We ran PBEsol on a single Rh adatom on θ-TaN(0001), with a full layer of NH in the places of the next N (not reacted with the substrate) (remark: the same calculation in r2SCAN+rVV10 missed its lab check; an idealized termination) and found that its E_bind vs. free atom (> 0 if bound) is 2.66 eV. We ran HSE06 on r2SCAN+rVV10 geometries on antipolar Pbca-Hf₀.₇₅Zr₀.₂₅O₂ with 1.56% O-site vacancies that are not charge-compensated (unstressed, disorder represented by a single Hf₂₄Zr₈O₆₃ quasirandom cell) (remark: not checked against measurements) and found that its computed band-gap energy (counting any defect levels) is 2.51 eV. We ran RPBE//rev-vdW-DF2 on Ti(NH₂)F₄* dissociation into TiF₄* and NH₂* on the N/Ti-terminated TiN(100) surface and found that its forward barrier E_a,fwd, referenced to the adsorbed reactant is 1.23 eV. When a free-standing (011) slab of polar orthorhombic (Pca21) Hf₀.₅Zr₀.₅O₂ with 8 cation layers (polar axis along c, alternating Hf and Zr planes, 1 NH₃ adsorbed per 37 Å² surface cell on each side) is calculated with r2SCAN on r2SCAN+rVV10 geometries (remark: not checked against measurements; includes the effect of the field from its faces' net charge; it may have no barrier to the lower form; rough, as the bare film leaves this phase; only metastable), the total-energy change on adsorption per NH₃ added to the pristine slab (negative if stabilizing) is -0.377 eV. When AlCl₃ on a Si(100)-(2×1) slab whose dimer atoms each carry one H (adsorbed as the whole molecule, 0.85 per square nanometre) is calculated with ωB97M-V//r2SCAN+rVV10 (remark: not checked against measurements; counts from the monomer, though the vapour can be largely dimers), the E_ad (negative values indicate attraction to the surface) is -0.81 eV. When a free-standing 0.23 nm thick (100) film of ZrN (Fm-3m) (1 atomic layer, 300 K, current along [011]) is calculated with RPBE on rescaled r2SCAN geometries (remark: not checked against measurements; a slightly lower magnetic state may exist), the ballistic conductance per unit width is 4.49 G₀/nm, the area-specific ballistic conductance G_bal/A is 1.51 ×10¹⁵ S/m², the specific ballistic conductance (G/A) divided by its bulk value is 1.36 and the CRTA conductivity divided by the bulk value at identical τ is 0.753. We ran PBEsol on ZrO₂:Mn (6.25 cat%) in the monoclinic P21/c phase with compensating V_O on 3.12% of sites (unstressed, disorder represented by a single Zr₃₀Mn₂O₆₂ quasirandom cell) (remark: not checked against measurements) and found that its one third of the trace of the optical dielectric tensor is 5.31. We ran BEEF-vdW on rescaled rev-vdW-DF2 geometries on Sn_Co in CoAl(110) (Al/Co-terminated, site depth 2.1 Å) (remark: the same calculation in rev-vdW-DF2 missed its lab check on pure metals; metastable, as a structure with a displaced host atom lies over 1 eV lower) and found that its substitution energy (Sn taken from solid α-Sn, Co returned to ferromagnetic solid Co) is 2.86 eV and its E_seg (vs. equivalent site 4.1 Å deep, negative when this site is preferred) is -1.18 eV. When HfCl4 adsorbed on a full inhibitor layer of iodoethane (bound by EtI → C2H4* + I* + ½ H2; 2.7 per nm²) on bare W(110) (1.48 nm² cell) is calculated with transition-state theory on rev-vdW-DF2//r2SCAN+rVV10 (remark: not checked against measurements; with estimated vibrations), the log10(k_des/s⁻¹) for molecular desorption at 150 °C is 12.4. We ran ωB97M-V//ωB97X-D3(BJ) on gaseous AgCp (name: (cyclopentadienyl)silver) (remark: not checked against measurements) and found that its ionisation energy (vertical) is 7.40 eV, its adiabatic ionization energy is 7.08 eV, its EA_v is 1.05 eV, its EA (adiabatic) is 1.22 eV and its anion vertical detachment energy is 1.40 eV. When Sn-site Sb (Sb_Sn) in α-SnO is calculated with DD-RSH-CAM, the nearest-neighbor Sb-O distance (charge state +1) is 2.07 angstrom and the Sb displacement from the ideal lattice site, charge state +1 is 0.13 angstrom. We ran PBEsol ΔSCF on r2SCAN+rVV10 geometries on a surface Ru atom (bonded to 2 H and 9 Ru, and to 2 C of the adsorbate; 0.3 Å above the adsorbate-free surface's top heavy atom) beside intact adsorbed 3-hexyne on (0001) surface of ruthenium with every fcc hollow occupied by one hydrogen atom (coverage 0.99 × 10¹⁴ cm⁻²) (remark: its lab check passed, but had no case like this; at best metastable, as a reacted form is lower; a bond of the surface opens) and found that its Ru 3d5/2 core-level binding energy relative to E_F (calibrated against one experimental peak) is 279.96 eV and its Ru 3d5/2 BE shift from the substrate signal is -0.04 eV.